4H-SiC in P63mc, Sb substituting for C, 4H, 1×10²⁰ cm⁻³ neutral defects on hexagonal carbon sites, each with 1 unpaired electron, isotropic average by r²SCAN + T-matrix and Boltzmann transport (remark: this method missed its lab check; leaves out scattering by the defect's spin or reorientation) -> phononic thermal conductivity k_ph at 200 K 213 W/m-K, phononic thermal conductivity k_ph at 400 K 113 W/m-K, phononic thermal conductivity k_ph at 600 K 81.2 W/m-K